First-principles data

Task: estimate the DFT (PBEsol) result for AgC2K (P4/mmm, No. 123).
Answer: formation energy 0.44 eV/atom

Task: estimate the PET-OMat-S (machine-learned potential) result for Al7Cu (Fmmm, No. 69).
Answer: formation energy -0.01 eV/atom